DFT results

MgCo2O3 (Imm2, no. 44) by rigid-ion Morse (force field) (remark: not the ground state) -> GH 31.99 GPa, Hill Young's modulus EH 88.08 GPa, VRH Poisson's ratio 0.377, longitudinal acoustic velocity (polycrystalline average) 6.086 km/s, transverse elastic wave velocity in the polycrystal 2.706 km/s, Debye temperature from elastic constants 396.6 K
rhombohedral bismuth ferrite (R3c, no. 161) by r2SCAN -> total magnetic moment per atom 0.0 μ_B/atom; vs observed: BiFeO3 (perovskite): saturation moment per atom 0.01 μB (in a saturating field, 5 K, weak ferromagnetism of canted antiferromagnet, epitaxial film, SQUID magnetometry)
BaCd2S3 (Cmmm) by PBEsol -> ΔEf -0.9 eV/atom
FeCo2Ni (C2/m, no. 12) by SCAN -> volume per atom 11 A^3/atom
RhNiAl2 (P4/mmm), at 1.5 GPa by PBEsol -> computed band-gap energy 0.0 eV
ordered InP0.875As0.125 (R3, no. 146) by optB88-vdW -> volume per atom 25 A^3/atom
V4InC3 (P63/mmc, no. 194) by PET-OMAD-S (machine-learned potential) -> GH 122.1 GPa, Hill Young's modulus EH 304.4 GPa, C11 368.8 GPa, C12 109.0 GPa, C13 129.6 GPa, C33 330.5 GPa
Zr3C2 (P63/mmc) by LDA (remark: doubtful: it includes the strain energy of another functional's geometry) -> ΔEf -0.8 eV/atom
In2GaAlSb4 (Fmm2, no. 42) by PBE -> longest Al–neighbour distance in the first coordination sphere 2.724 angstrom
WNbCo6 (P4/mmm, no. 123), (001) in-plane biaxial strain of +3.6%, no out-of-plane cell relaxation by r2SCAN -> E(ε) − E(0) 52.37 meV/atom, average of the two in-plane principal stresses (tension taken as positive) 18.88 GPa
ZrTiO4 (Cmmm), -1% biaxial strain in the (001) plane by PBE (remark: doubtful) -> average electron effective mass 0.97 mₑ
CSi3 (P3m1, no. 156), [0001] axis strained uniaxially by -1.2% by PBEsol -> DOS within ~0.2 eV of EF 0.243 states/eV per atom, Fermi-surface average of vF 5.441 10⁵ m/s, applied uniaxial stress (σ > 0 for tension) -2.564 GPa
β-germanium nitride (P63/m, no. 176), biaxially strained by -1% in the (0001) plane by PBE -> strain perpendicular to the (0001) plane 0.491 %
In2Al3As4Sb (R3m, no. 160), [11-20] axis strained uniaxially by +0.8% by MACE-MPA-0 (machine-learned potential) -> E(ε) − E(0) 0.348 meV/atom, applied uniaxial stress (σ > 0 for tension) 0.518 GPa
CeIrAs (P63/mmc, no. 194), lattice parameters set to CeNiAs values by PBEsol (remark: doubtful) -> DOS within ~0.2 eV of EF 1.054 states/eV per atom
Mn2CoNi (Pmmm, no. 47), under 12 GPa pressure by rVV10 -> total magnetic moment per atom 0.0 μ_B/atom